DFT results

Calculations on Tc on Si's site in 4H-SiC (space group P63mc) (4H polytype, charge 0, spin 1/2, on the quasi-cubic site of Si, about C1 symmetry, nucleus: C with 3 Si at 1.87 to 1.89 Å and 1 Tc at 1.97 Å, 1.97 Å from the atom with the most spin, mean of 2 alike) with DD-PBE0 on HSE06 geometries yield a carbon-13 contact hyperfine coupling of -12.5 MHz, a b(¹³C) (where A∥ = a + 2b) of 2.12 MHz and a net spin within the atom's Voronoi cell of 0.017 electrons. With PBEsol on HSE06 geometries, we obtain for substitutional Ag in C (space group Fd3̄m) (charge 0, spin 3/2, about Td symmetry, nucleus: C with 4 C at 1.54 to 1.56 Å, 2.96 Å from the atom with the most spin, mean of 12 alike) a carbon-13 contact hyperfine coupling of 3.03 MHz, a b(¹³C) (where A∥ = a + 2b) of -0.38 MHz and a net spin within the atom's Voronoi cell of 0.015 electrons.